First-principles data

amorphous InGaZnO4 generated with a cooling rate of 270 K/ps, In atom (bonded to 5 O; 3.87 Å from the defect) at an O vacancy holding two H (charge 0; as two H on metals; the missing O was bonded to 2 In, 1 Ga and 1 Zn; nearest metals Ga at 1.8 Å, In at 2.2 Å, In at 2.3 Å, Zn at 2.3 Å and In at 3.6 Å) | LAK on r2SCAN geometries (remark: such values missed their lab check, which had only other elements; a learned potential made the glass) | quadrupole coupling C_Q of ¹¹⁵In -239 MHz